Simulation summary

Crystal, Case, Functional, Remark, Result
a-HfO2/a-In3GaZn2O8 stack, "O vacancy with added NH (charge +6; 0.7 Å into the amorphous In3GaZn2O8 from the interface; nearest its centre are H at 1.2 Å, N at 1.2 Å and O at 1.3 Å) in a stack", PBEsol on HSE06 geometries, atoms' shifts narrowly missed their lab check; one small model of the interface; includes a wider rearrangement of the stack; atoms move off their sites; the passivant doesn't stay bonded at the defect; a lower structure may be missing, "defect-induced Hf 4f BE shift in the initial-state approximation (one atom, 3.4 Å from the defect center) 0.83 eV; defect-induced O 1s BE shift in the initial-state approximation (one atom, 3.4 Å from the defect center) 0.68 eV; defect-induced O 1s BE shift in the initial-state approximation (one atom, 3.5 Å from the defect center) 0.64 eV; defect-induced Hf 4f BE shift in the initial-state approximation (one atom, 3.5 Å from the defect center) 0.60 eV; defect-induced O 1s BE shift in the initial-state approximation (one atom, 3.7 Å from the defect center) 0.84 eV"
Ti3AlC(001)/monoclinic HfO2(001)/Ti3AlC(001), "La on Ti's site (0.5 Å outside the electrode's outer plane; nearest its centre are La at 0.0 Å, O at 2.4 Å and C at 2.6 Å) in a stack", PBEsol on r2SCAN geometries, atoms' shifts narrowly missed their lab check; one small model of the interface; atoms move off their sites; the stack's own moments are left out, "defect-induced Hf 4f BE shift in the initial-state approximation (one atom, 3.7 Å from the defect center) -0.44 eV; defect-induced O 1s BE shift in the initial-state approximation (one atom, 3.8 Å from the defect center) 0.08 eV; defect-induced Ti 2p BE shift in the initial-state approximation (one atom, 3.9 Å from the defect center) 0.00 eV"
Si(001)/SiO2/Hf0.5Zr0.5O2 stack, "O vacancy (charge 0; 2.8 Å into the amorphous Hf0.5Zr0.5O2 from the SiO2/Hf0.5Zr0.5O2 interface nearest the channel's lower face; nearest its centre are Hf at 2.1 Å, Zr at 2.1 Å and Zr at 2.3 Å) in a stack", PBEsol on HSE06 geometries, atoms' shifts narrowly missed their lab check; one small model of the interface, "defect-induced Hf 4f BE shift in the initial-state approximation (one atom, 2.1 Å from the defect center) -0.05 eV; defect-induced Zr 3d BE shift in the initial-state approximation (one atom, 2.1 Å from the defect center) -0.30 eV; defect-induced Zr 3d core-level binding energy shift (initial-state approximation, single atom at 2.3 Å from the defect centre, lower-valued of 2 groups there) -0.40 eV; defect-induced chemical shift of the zirconium 3d binding energy (initial state, one atom, higher-valued of 2 environments at 2.3 Å from the defect centre) -0.31 eV; defect-induced O 1s core-level binding energy shift (initial-state approximation, single atom at 2.5 Å from the defect centre, lower-valued of 2 groups there) 0.03 eV; defect-induced chemical shift of the oxygen 1s binding energy (initial state, one atom, higher-valued of 2 environments at 2.5 Å from the defect centre) 0.16 eV"